compound; symmetry; method; result
O5P2 (013) surface; Pnma; r²SCAN; surface energy 0.5 J/m2
Cu3In9Se14; P1; r²SCAN; formation energy -0.6 eV/atom